[revPBE] HAlO₂, nanosheet, +2.4% in-plane uniaxial strain perpendicular to the shortest lattice vector, other dimensions fixed: harmonic average of the effective mass of holes over crystal directions = 0.778 m_0, ΔE vs. the undeformed cell = 3.545 meV/atom, uniaxial stress as force per unit width (positive for tension) = 3.345 N/m